Simulation summary

crystal; symmetry; system; functional; remark; result
(10-10)-oriented InPtTh surface; P-62m, #189; 19.5 Å film; HSE; -; DOS within ~0.2 eV of EF 0.480 states/eV per atom
IrPt3Ni3; R-3; (10-11) surface, 11.0 Å film; HSE; -; total magnetic moment per atom 0.81 μB per atom
(10-10)-oriented Pt3Sr2Zn6 surface; P-62m, #189; 13.3 Å film; r2SCAN+SOC; -; WF 3.26 eV
AlAs2In2P; I-4m2, #119; -; HSE; -; cell volume per atom 25.5 Å³/atom
NbW; -; slab model of the (010) surface, about 11 Å thick ({100} on the underlying cubic axes); GGA-PBEsol; -; "cell length a 4.521 angstrom; b-axis length 9.066 angstrom; mean NN distance 2.646 angstrom; thickness excluding van der Waals radii 9.643 angstrom"
ZrPtSSe3; Pm; sheet, 3 layers; sX-LDA; doubtful; E_vac − E_VBM 5.64 eV
(11-20)-oriented AgBr3 surface; R-3m, #166; 6.3 Å film; HSE; -; E_vac − E_VBM 7.10 eV
PdRu3Ti8; P4/mmm, #123; neutral missing Ru atom (V_Ru) (site 2 of 2), 48-atom cell, from the pure elements; GGA-PBEsol; -; defect formation enthalpy ΔHf 2.78 eV
omega-phase titanium; -; Mn at a substitutional site (Mn_Ti) (11-fold site), 1 in 36; r²SCAN; -; energy of substitution 0.57 eV
SbSe3Sn2Te; C2, #5; -; r²SCAN; -; "mean bond length at the Se site for 4-fold coordination 2.901 angstrom; mean bond length at the Te site for 4-fold coordination 3.098 angstrom"
KCrTe2; R-3m; -; GGA-PBEsol; -; cell volume per atom 28.3 Å³/atom
TaNb2Mo5; I4/mmm; (100) surface, 6.7 Å film; r²SCAN; -; DOS within ~0.2 eV of EF 1.053 states/eV per atom
MoO4Sn; I4_1md, #109; -; GGA-PBEsol; not the ground state; lowest optical phonon frequency at Γ (imaginary shown as negative) 117.7 cm^-1
(100)-oriented InRh2Zr2 surface; P4/mbm, #127; 7.5 Å film; PET-OMat-S (machine-learned potential); -; specific surface energy 1.58 J m-2
calcium ruthenium trioxide; Cmcm, #63; -; r²SCAN; doubtful: the cells may be in different spin or electronic states, so their differences needn't come from the stated change; DOS within ~0.4 eV of EF 0.641 states/eV per atom
Mo6VW5; Immm, #71; -; GGA-PBEsol; -; cell volume per atom 15.3 Å³/atom